Computed values

Calculations on CdIn2SiO6 (R-3) with TM yield an electron effective mass of 0.20 mₑ.
Calculations on Cu2MnTiS2Se2 (Fmm2) with PBEsol (remark: not the ground state; doubtful) yield an electron effective mass of 0.75 mₑ.
Calculations on MgGa2S3Te (P1) with r2SCAN yield an electron effective mass of 0.27 mₑ.
With LAK, we obtain for ordered K0.5Rb0.5MgBi (P4mm) an electron effective mass of 0.06 mₑ.
Calculations on Ca2SbH (P4/nmm) with LDA (remark: doubtful: the gap is so narrow that the bands may be inverted) yield an electron effective mass of 0.48 mₑ.
Calculations on SnPbSi2O8 (C2/m) with PBEsol yield an electron effective mass of 0.23 mₑ.
With LDA, we obtain for Ca2MnI6 (P-31m) (remark: doubtful) an electron effective mass of 4.99 mₑ.
With LDA, we obtain for SrSiNb2O8 (C2/m) an electron effective mass of 1.62 mₑ.
With HLE17, we obtain for ordered PbS0.75Se0.25 (C2/m) (remark: doubtful) an electron effective mass of 0.21 mₑ.
Calculations on B2NP (Pmn21) with GFN1-xTB (tight binding) (remark: doubtful) yield an electron effective mass of 1.65 mₑ.
Calculations on MgHg2Te3 (Imm2) with OFR2 yield an electron effective mass of 0.05 mₑ.
Calculations on ordered CsCuTe0.75Se0.25 (Cm) with r2SCAN yield an electron effective mass of 0.37 mₑ.
With r2SCAN, we obtain for AgAu3C4N4S4 (Pm) an electron effective mass of 0.91 mₑ.
With r2SCAN+D3(BJ), we obtain for MgSnAsSb (R3m) an electron effective mass of 0.06 mₑ.
Calculations on MgYNO (Pmc21) with r2SCAN yield an electron effective mass of 0.32 mₑ.
With rVV10, we obtain for YTeBr (Pmmn) an electron effective mass of 1.01 mₑ.